VGaO2, (11-20) film, about 8 Å thick (on the ordered crystal's own axes), with Al for the outermost Ga
functional: PBEsol
density of states within about 0.2 eV of the Fermi level: 0.268 states/eV per atom

BaSr2In3 in P4/mmm
functional: v2-sregTM
density of states within about 0.2 eV of the Fermi level: 0.661 states/eV per atom

WIr5Al4 in P4/mmm, No. 123, (110) face, 4.1 Å film
functional: HSE06
density of states within about 0.2 eV of the Fermi level: 0.526 states/eV per atom

RuPt in P-6m2, No. 187, (11-20) face, 6.9 Å film
functional: WC
density of states within about 0.2 eV of the Fermi level: 1.557 states/eV per atom